{"compound": "a-InGaZnO₄ (cooling rate 3 K/ps)", "system": "O atom (of a hydroxyl; neighbours Ga at 1.84 Å (which has 4 O), Zn at 2.00 Å (5 O); H at 1.001 Å; 1.0 Å from the defect) at interstitial H (charge -1; as a hydroxyl; nearest metals Ga at 2.2 Å, In at 2.5 Å, Zn at 2.6 Å, Ga at 2.7 Å and Ga at 2.8 Å)", "method": "HSE06 ΔSCF on r²SCAN geometries", "remark": "a learned potential made the glass; it may ionize in a larger cell; metals trap two of the electrons, and in HSE06 such forms are almost never as stable as charge +1; includes a lasting rearrangement of the glass; without the cell's charged background, about 0.2 eV higher per unit of positive charge", "oxygen 1s core-level binding energy minus its mean value in the film without defects [eV]": 1.16}